DFT results

Compound	Symmetry	System	Functional	Remark	Result
ordered Hf₀.₅Zr₀.₅O₂	Pc	Mg_Hf–Va_O, O position, neighbour shell 2 Hf + 1 Zr averaging 2.11 Å, spin moment 0 μB at q = 0, 1 μB at q = -1	DD-r²SCAN	such barriers missed their lab check, and real ones can be far lower	Marcus capture barrier (electron capture at charge 0) 0.03 eV
monoclinic HfO2	P21/c	W on Hf's site next to interstitial H, net spin 2 μB at charge +1 and 1 μB at charge 0, in a metastable form at charge +1	HISS	the carrier changes its orbital on the way; one vibration describes it poorly; the carrier moves to other atoms on the way, and a lower barrier may exist; such barriers missed their lab check, and real ones can be far lower	Marcus capture barrier (electron capture at charge +1) 0.02 eV
4H-SiC	-	F_C–Va_C, C(k) and C(k) sites, total magnetization 0 μ_B (q = +1) and 1 μ_B (q = 0), metastable structure at q = +1	r2SCAN	other motions may carry the capture; the carrier moves to other atoms on the way, and a lower barrier may exist; one vibration describes it poorly; such barriers missed their lab check, and real ones can be far lower	Marcus capture barrier (electron capture at charge +1) 0.11 eV
wurtzite AlN	P63mc	C on Al's site, net spin 1 μB at charge +2 and 0 μB at charge +1	r2SCAN	one vibration describes it poorly; one charge would lose its carrier to a band; from an extrapolated curve; such barriers missed their lab check, and real ones can be far lower	Marcus capture barrier (hole capture at charge +1) 0.46 eV
zinc-blende GaAs	F-43m	C on As's site next to a vacancy of As, net spin 1 μB at charge +1 and 0 μB at charge 0	HISS	one charge is never the lowest (negative U); other motions may carry the capture; one vibration describes it poorly; from an extrapolated curve; such barriers missed their lab check, and real ones can be far lower	Marcus capture barrier (electron capture at charge +1) 0.10 eV
β-Ga₂O₃	C2/m	Mg_Ga–Va_Ga, at Ga sites with 4 O neighbors (average 1.84 Å) and 6 O neighbors (average 2.00 Å), spin moment 2 μB in the -2 charge state and 1 μB in the -3 charge state, with the -2 charge state in a metastable structure	DD-r²SCAN	the pair isn't bound at some charges; an unsure charge correction; its two charges lie on unlike sites; such barriers missed their lab check, and real ones can be far lower	Marcus capture barrier (electron capture at charge -2) 0.37 eV